{"compound": "gas-phase reaction GaBr3 + NH3 → GaBr2(NH2) + HBr", "method": "r2SCAN-D4//ωB97M-V", "remark": "not checked against measurements; the saddle lies below the separated products; the barrier from the reactants' complex may be much higher", "activation enthalpy at 298 K (one step, from separated reactants) [kJ/mol]": 43.3}